- amorphous SiO2 with a surface OH density of 4.1 nm⁻², etch step (*O)3SiF + HCOOH(g) → (*O)2SiF(OCHO) + *OH (HCOOH breaking the Si-O back bond), fourfold-coordinated Si, initially 1.59 Å from F and 1.60/1.61/1.63 Å from its O neighbors, 1.63 Å bond dissociates, 1.45 nm² simulation cell: HSE06-D3(BJ)//r2SCAN+rVV10 (remark: r2SCAN+rVV10 missed its lab check on barriers; one patch of a glass that a learned potential made; one site of one small amorphous model; the reference surface relaxed to a lower form; the surface is metastable, as it has a lower form) Ea (from the adsorbed state) 1.28 eV, barrier height relative to the separated reactants 0.46 eV, reverse activation barrier 1.31 eV
- the gas-phase reaction SiH3OCH(CH3)2 → SiH2OCH(CH3)2 + H: a collision-limit estimate on r2SCAN-D4//PBE0-D3(BJ) with Lindemann falloff (remark: not checked against measurements) log10 of an upper bound on the rate constant in s⁻¹ at 300 °C, in 100 Pa of N2 -16.5
- planar-constrained hexagonal h-Al0.75Sc0.25N with 2.08% of the cations replaced by In, zero stress, one Al35Sc12InN48 special quasirandom structure (SQS): DFT-LDA (remark: not checked against measurements) a-axis lattice parameter 3.384 Å, lattice constant c 4.218 Å
- selenium–yttrium neutral-atom pair in isolation, lowest electronic state found, unrestricted calculation: scalar-relativistic r2SCAN net unpaired electron count at an internuclear distance of 2.2 Å 1
- underdense amorphous InGaZnO4 of density 5.24 g/cm³, O atom (bonded to 1 Ga and 2 Zn; 3.52 Å from the defect) at interstitial H (charge +1; as a hydroxyl; nearest metals Zn at 2.5 Å, In at 2.7 Å, Ga at 3.2 Å, Ga at 3.4 Å and Zn at 3.5 Å): DFT (r2SCAN) (remark: such values missed their lab check; a learned potential made the glass) ¹⁷O QCC (C_Q) 5.48 MHz, EFG tensor asymmetry 0.21
- gaseous ScCl2, name: scandium dichloride: PBE0-D3(BJ)//ωB97X-D3(BJ) (remark: not checked against measurements) ionisation energy (vertical) 7.65 eV, AIE 7.01 eV, adiabatic electron affinity 1.50 eV
- CH3C(O)CHC(O)CO on Cu(111): r2SCAN+rVV10//rev-vdW-DF2 (remark: the same calculation in rev-vdW-DF2 missed its lab check) formation energy relative to CH4(g), H2O(g) and H2(g) 7.97 eV
- short-circuited TiN(111)/Hf0.5Zr0.5O2(001)/TiN(111) capacitor with a polar Pca2_1 film and Ti-terminated electrodes, 8 cation layers thick, ordered alloy, rock-salt TiN strained to match the film, abrupt interfaces, single domain, polarization referenced to cubic fluorite, 1/2 extra F per outermost cation at the top interface, polarization pointing toward that interface: spin-polarized r2SCAN+rVV10 on geometries relaxed without spin (remark: not checked against measurements; the reference film became distorted at an interface; includes any change in the interface's reconstruction) energy change from the stoichiometric interface (relative to F2 at 0 K, uncorrected) -5.06 eV per F added
- an isolated pair of neutral Ag and Pb atoms, lowest electronic state found, spin-unrestricted: scalar-relativistic r2SCAN net unpaired electron count at an internuclear distance of 1 Å 1, net unpaired electron count at an internuclear distance of 1.1 Å 1, net unpaired electron count at an internuclear distance of 1.2 Å 1, net unpaired electron count at an internuclear distance of 1.3 Å 3, net unpaired electron count at an internuclear distance of 1.4 Å 3, net unpaired electron count at an internuclear distance of 1.5 Å 3
- wurtzite AlN with Be on 2.08% of the cation sites and O on 2.08% of the anion sites, no applied stress, one quasirandom Al47BeN47O supercell, single-domain homogeneous reversal by way of the h-BN-type structure: DFT (PBEsol) (remark: not checked against measurements) activation barrier for ferroelectric switching 193.8 meV per formula unit, reaction energy of polarization switching, E_final − E_initial, without dopant rearrangement 0.0 meV per formula unit, switched charge density along c divided by two (Ps) 133.5 μC/cm2
- gaseous InF2, name: indium difluoride: ωB97M-V without VV10//ωB97X-D3(BJ) dipole moment 3.33 D
- aq. reaction producing CH3COOH + GeHF2(OGeH3) from CH3C(O)OOH + GeHF2(GeH3), 1 mol dm⁻³ in pure water, undissociated forms, no explicit solvent: LC-ωPBE-D3(BJ)/SMD//B3LYP-D4 (remark: checked against only a few measurements) ΔG at 25 °C -371.3 kJ mol⁻¹
- V_O defect in the interface region of a-Al2O3 on a-InGa3Zn2O8, 1.3 Å into the amorphous Al2O3 from interface 2, total charge +1, reaction: H in the O vacancy → the vacancy + H on a nearby anion: r2SCAN + harmonic transition-state theory (remark: one path at one site in one model; only H's modes are counted; no tunnelling; not checked against measurements) hydrogen-to-deuterium isotope effect on the forward reaction rate at 125 °C 2.2, hydrogen-to-deuterium isotope effect on the forward reaction rate at 400 °C 1.7, deuterium kinetic isotope effect (kH/kD) for the backward reaction at 125 °C 4.1, deuterium kinetic isotope effect (kH/kD) for the backward reaction at 400 °C 2.4
- a shorted capacitor of wurtzite AlN (0001) between Mo(110) electrodes, 10 cation planes thick, bcc Mo strained to fit the film, abrupt single-domain model, planes counted from the interface that the polarization points away from: r2SCAN+rVV10 (remark: not checked against measurements) out-of-plane polar cation–anion displacement in cation layer 7 0.60 Å, out-of-plane polar cation–anion displacement in cation layer 8 0.59 Å, out-of-plane polar cation–anion displacement in cation layer 9 0.60 Å, out-of-plane polar cation–anion displacement in cation layer 10 0.63 Å
- gas-phase reaction Cu(dmap)2 → Cu(CH3N(CH2)CH2CH(CH3)O) + Hdmap, Hdmap: 1-dimethylamino-2-propanol, dmap: 1-dimethylamino-2-propoxide: r2SCAN+rVV10//PBE0-D3(BJ) (remark: the same calculation in ωB97M-V missed its lab check on main-group barriers; the saddle lies below the separated products) enthalpy barrier at 298 K for one step 180.7 kJ mol⁻¹
- gaseous NbCl5(OH2), name: aquapentachloroniobium: B2GP-PLYP-D3(BJ)//ωB97X-D3(BJ) (remark: not checked against measurements) ionisation energy (vertical) 10.62 eV, AIE 9.70 eV, EA_vert 2.50 eV, adiabatic electron affinity 2.91 eV, anion vertical detachment energy 3.20 eV